Computed values

Q: What does ωB97M-V/SMD//B3LYP-D4 give for the aqueous reaction HF + H8O6Si4 (SMILES O[Si]1(O)O[SiH2]O[SiH2]O[SiH2]O1) → SiF(OH)2(OSiH2OSiH2OSiH2OH) (1 molar in pure water, molecules treated as undissociated, explicit solvent omitted) (remark: checked against only a few measurements; the continuum hydrates HF too weakly)?
A: The ΔG_rxn at 25 °C is -5.7 kJ mol⁻¹ and the electronic energy of reaction is -48.8 kJ mol⁻¹.

Task: estimate the DLPNO-CCSD(T)/CBS//B3LYP-D4 plus ωB97M-V/SMD solvation result for the aqueous-phase reaction between H2O2 and Ge(OH)3(NHGe(OH)3) producing Ge(OH)3(OOH) and Ge(OH)3(NH2) (1 molar in pure water, molecules treated as undissociated, explicit solvent omitted) (remark: checked against only a few measurements).
Answer: ΔG_rxn at 25 °C -1.1 kJ mol⁻¹

Q: What does PBE0-D3(BJ)/SMD//B3LYP-D4 give for the aq. reaction producing NH3 + Si(NH2)3(ONH2) from NH2OH + Si(NH2)4 (1 molar in pure water, molecules treated as undissociated, explicit solvent omitted) (remark: checked against only a few measurements)?
A: The ΔG_rxn at 25 °C is -35.1 kJ mol⁻¹.

Q: What does r²SCAN-D4/SMD//B3LYP-D4 give for the aqueous reaction Si(OH)2(CH3)(OSiH3) + HF → CH4 + SiF(OH)2(OSiH3) (undissociated molecules at 1 mol/L in pure water, no explicit solvent) (remark: checked against only a few measurements; the continuum hydrates HF too weakly)?
A: The ΔG_rxn at 25 °C is -138.4 kJ mol⁻¹.

Q: What does LC-ωPBE-D3(BJ)/SMD//B3LYP-D4 give for the aqueous-phase reaction between HF and Ti(OH)3(OHf(OH)3) producing HfF(OH)3 and Ti(OH)4 (1 molar in pure water, molecules treated as undissociated, explicit solvent omitted) (remark: checked against only a few measurements; the continuum hydrates HF too weakly)?
A: The ΔG_rxn at 25 °C is -43.0 kJ mol⁻¹.

Task: estimate the DLPNO-CCSD(T)/CBS//B3LYP-D4 plus ωB97M-V/SMD solvation result for the aq. reaction producing Ge(OH)2(ONH2)(SiH3) + SiH4 from NH2OH + Ge(OH)2(SiH3)2 (1 molar in pure water, molecules treated as undissociated, explicit solvent omitted) (remark: checked against only a few measurements).
Answer: ΔG_rxn at 25 °C -31.6 kJ mol⁻¹

Q: What does PBE0-D3(BJ)/SMD//B3LYP-D4 give for the aq. reaction producing SiF(OH)2(CH2NH2) + SiH3(OH) from HF + Si(OH)2(OSiH3)(CH2NH2) (1 molar in pure water, molecules treated as undissociated, explicit solvent omitted) (remark: checked against only a few measurements; the continuum hydrates HF too weakly)?
A: The ΔG_rxn at 25 °C is -38.2 kJ mol⁻¹.

Q: What does ωB97M-V/SMD//B3LYP-D4 give for the aq. reaction producing GeH(OH)(GeH3)(SiH3) + SiH4 from H2O + GeH(GeH3)(SiH3)2 (1 molar in pure water, molecules treated as undissociated, explicit solvent omitted) (remark: checked against only a few measurements)?
A: The ΔG_rxn at 25 °C is 3.4 kJ mol⁻¹ and the electronic energy of reaction is 22.1 kJ mol⁻¹.

Task: estimate the ωB97M-V/SMD//B3LYP-D4 result for the aqueous reaction HF + Si(OH)3(CH2Cl) → CH3Cl + SiF(OH)3 (undissociated molecules at 1 mol/L in pure water, no explicit solvent) (remark: checked against only a few measurements; the continuum hydrates HF too weakly).
Answer: ΔG_rxn at 25 °C -146.3 kJ mol⁻¹ and electronic energy of reaction -140.7 kJ mol⁻¹

Task: estimate the ωB97M-V/C-PCM//B3LYP-D4 result for the aq. reaction producing CH3COOH + SiF(OH)(GeH3)2 from CH3C(O)OOH + SiHF(GeH3)2 (1 molar in pure water, molecules treated as undissociated, explicit solvent omitted) (remark: checked against only a few measurements).
Answer: ΔG_rxn at 25 °C -433.8 kJ mol⁻¹

Task: estimate the DLPNO-CCSD(T)/CBS//B3LYP-D4 plus ωB97M-V/SMD solvation result for the aqueous reaction HF + H10Si5 (SMILES [SiH2]1[SiH2][SiH2][SiH2][SiH2]1) → SiH2F(SiH2SiH2SiH2SiH3) (1 molar in pure water, molecules treated as undissociated, explicit solvent omitted) (remark: checked against only a few measurements; the continuum hydrates HF too weakly).
Answer: ΔG_rxn at 25 °C -76.9 kJ mol⁻¹

Q: What does ωB97M-V/C-PCM//B3LYP-D4 give for the aq. reaction producing GeH3(OH) + GeCl2(OH)2 from H2O + GeCl2(OH)(OGeH3) (1 molar in pure water, molecules treated as undissociated, explicit solvent omitted) (remark: checked against only a few measurements)?
A: The ΔG_rxn at 25 °C is 0.9 kJ mol⁻¹.

Task: estimate the PBE0-D3(BJ)/SMD//B3LYP-D4 result for the aqueous reaction H2O + [BF(OH)2(OSiH3)]⁻ → [BF(OH)3]⁻ + SiH3(OH) (1 molar in pure water, molecules treated as undissociated, explicit solvent omitted) (remark: checked against only a few measurements).
Answer: ΔG_rxn at 25 °C 5.8 kJ mol⁻¹

Q: What does ωB97M-V/SMD//B3LYP-D4 give for the aqueous reaction HCl + Si(NH2)(NHSiH3)3 → NH3 + SiCl(NHSiH3)3 (undissociated molecules at 1 mol/L in pure water, no explicit solvent) (remark: checked against only a few measurements)?
A: The ΔG_rxn at 25 °C is -48.2 kJ mol⁻¹ and the electronic energy of reaction is -52.7 kJ mol⁻¹.

Task: estimate the DLPNO-CCSD(T)/CBS//B3LYP-D4 plus ωB97M-V/SMD solvation result for the aqueous-phase conversion of H3PO4 and W(O)2(OH)(OW(O)2(OH)) to W(O)2(OH)(OP(O)(OH)2) and W(O)2(OH)2 (1 molar in pure water, molecules treated as undissociated, explicit solvent omitted) (remark: checked against only a few measurements).
Answer: ΔG_rxn at 25 °C 20.1 kJ mol⁻¹

Task: estimate the ωB97M-V/SMD//B3LYP-D4 result for the aqueous reaction HF + H8O12Si4 (SMILES O[Si]1(O)O[Si](O)(O)O[Si](O)(O)O[Si](O)(O)O1) → Si(OH)3(OSi(OH)2(OSi(OH)2(OSiF(OH)2))) (1 molar in pure water, molecules treated as undissociated, explicit solvent omitted) (remark: checked against only a few measurements; the continuum hydrates HF too weakly).
Answer: ΔG_rxn at 25 °C -14.3 kJ mol⁻¹ and electronic energy of reaction -54.1 kJ mol⁻¹

Q: What does ωB97M-V/SMD//B3LYP-D4 give for the aq. reaction producing HBr + Si(NH2)(SiH3)3 from NH3 + SiBr(SiH3)3 (1 molar in pure water, molecules treated as undissociated, explicit solvent omitted) (remark: checked against only a few measurements)?
A: The ΔG_rxn at 25 °C is 61.5 kJ mol⁻¹ and the electronic energy of reaction is 69.1 kJ mol⁻¹.

Q: What does r²SCAN-D4/SMD//B3LYP-D4 give for the aq. reaction producing NH3 + Ti(OH)3(OOH) from H2O2 + Ti(OH)3(NH2) (1 molar in pure water, molecules treated as undissociated, explicit solvent omitted) (remark: checked against only a few measurements)?
A: The ΔG_rxn at 25 °C is -28.0 kJ mol⁻¹.

Q: What does ωB97M-V/C-PCM//B3LYP-D4 give for the aq. reaction producing SiH2(OH)2 + SiH(GeH3)3 from H2O + Si(GeH3)3(SiH2OH) (1 molar in pure water, molecules treated as undissociated, explicit solvent omitted) (remark: checked against only a few measurements)?
A: The ΔG_rxn at 25 °C is -108.3 kJ mol⁻¹.

Q: What does r²SCAN-D4/SMD//B3LYP-D4 give for the aq. reaction producing SiF(OH)2(SiH3) + SiH4 from HF + Si(OH)2(SiH3)2 (1 molar in pure water, molecules treated as undissociated, explicit solvent omitted) (remark: checked against only a few measurements; the continuum hydrates HF too weakly)?
A: The ΔG_rxn at 25 °C is -158.7 kJ mol⁻¹.

Q: What does ωB97M-V/SMD//B3LYP-D4 give for the aqueous reaction CH3C(O)OOH + Ge(OH)3(SnH3) → CH3COOH + Ge(OH)3(OSnH3) (undissociated molecules at 1 mol/L in pure water, no explicit solvent) (remark: checked against only a few measurements)?
A: The ΔG_rxn at 25 °C is -357.0 kJ mol⁻¹ and the electronic energy of reaction is -362.0 kJ mol⁻¹.

Task: estimate the PBE0-D3(BJ)/SMD//B3LYP-D4 result for the aqueous reaction H3PO4 + In(OH)2(OIn(OH)2(H2O))(H2O) → P(O)(OH)2(OIn(OH)2(H2O)) + In(OH)3(H2O) (1 molar in pure water, molecules treated as undissociated, explicit solvent omitted) (remark: checked against only a few measurements).
Answer: ΔG_rxn at 25 °C -11.2 kJ mol⁻¹

Task: estimate the LC-ωPBE-D3(BJ)/SMD//B3LYP-D4 result for the aqueous reaction H2O + SiH2(OH)(SiH2PH2) → SiH2(OH)2 + SiH3(PH2) (undissociated molecules at 1 mol/L in pure water, no explicit solvent) (remark: checked against only a few measurements).
Answer: ΔG_rxn at 25 °C -100.6 kJ mol⁻¹

Task: estimate the r²SCAN-D4/SMD//B3LYP-D4 result for the aq. reaction producing H2O + GeF(OH)3 from HF + Ge(OH)4 (1 molar in pure water, molecules treated as undissociated, explicit solvent omitted) (remark: checked against only a few measurements; the continuum hydrates HF too weakly).
Answer: ΔG_rxn at 25 °C -23.5 kJ mol⁻¹

Task: estimate the ωB97M-V/SMD//B3LYP-D4 result for the aqueous-phase reaction between HF and Hf(OH)3(NHHf(OH)3) producing Hf(OH)3(NH2) and HfF(OH)3 (1 molar in pure water, molecules treated as undissociated, explicit solvent omitted) (remark: checked against only a few measurements; the continuum hydrates HF too weakly).
Answer: ΔG_rxn at 25 °C -108.8 kJ mol⁻¹ and electronic energy of reaction -108.4 kJ mol⁻¹

Task: estimate the PBE0-D3(BJ)/SMD//B3LYP-D4 result for the aqueous reaction Si(NH2)3(N(SiH3)2) + H2SO4 → Si(NH2)3(OS(O)2(OH)) + SiH3(NHSiH3) (1 molar in pure water, molecules treated as undissociated, explicit solvent omitted) (remark: checked against only a few measurements).
Answer: ΔG_rxn at 25 °C -117.4 kJ mol⁻¹

Q: What does ωB97M-V/C-PCM//B3LYP-D4 give for the aq. reaction producing AsH3 + GaF(OH)2(H2O) from HF + Ga(OH)2(AsH2)(H2O) (1 molar in pure water, molecules treated as undissociated, explicit solvent omitted) (remark: checked against only a few measurements)?
A: The ΔG_rxn at 25 °C is -43.2 kJ mol⁻¹.

Q: What does ωB97M-V/SMD//B3LYP-D4 give for the aqueous reaction H2O2 + Ti(OH)3(OTi(OH)3) → Ti(OH)3(OOH) + Ti(OH)4 (undissociated molecules at 1 mol/L in pure water, no explicit solvent) (remark: checked against only a few measurements)?
A: The ΔG_rxn at 25 °C is 9.8 kJ mol⁻¹ and the electronic energy of reaction is 22.6 kJ mol⁻¹.

Task: estimate the ωB97M-V/C-PCM//B3LYP-D4 result for the aqueous-phase reaction between H2O and Si(OH)3(OS(O)2(OH)) producing H2SO4 and Si(OH)4 (1 molar in pure water, molecules treated as undissociated, explicit solvent omitted) (remark: checked against only a few measurements).
Answer: ΔG_rxn at 25 °C -14.3 kJ mol⁻¹

Task: estimate the ωB97M-V/SMD//B3LYP-D4 result for the aq. reaction producing HCl + SiFCl(OH)2 from HF + SiCl2(OH)2 (1 molar in pure water, molecules treated as undissociated, explicit solvent omitted) (remark: checked against only a few measurements; the continuum hydrates HF too weakly).
Answer: ΔG_rxn at 25 °C -44.6 kJ mol⁻¹ and electronic energy of reaction -39.8 kJ mol⁻¹

Q: What does ωB97M-V/C-PCM//B3LYP-D4 give for the aqueous reaction Si(NH2)2(SiH3)(NHSiH3) + H2O → SiH3(NH2) + Si(OH)(NH2)2(SiH3) (undissociated molecules at 1 mol/L in pure water, no explicit solvent) (remark: checked against only a few measurements)?
A: The ΔG_rxn at 25 °C is -43.3 kJ mol⁻¹.

Task: estimate the ωB97M-V/C-PCM//B3LYP-D4 result for the aqueous-phase reaction of H3PO4 with GeCl(OH)2(OGeH3) to form P(O)(OH)2(OGeCl(OH)2) and GeH3(OH) (1 molar in pure water, molecules treated as undissociated, explicit solvent omitted) (remark: checked against only a few measurements).
Answer: ΔG_rxn at 25 °C 14.6 kJ mol⁻¹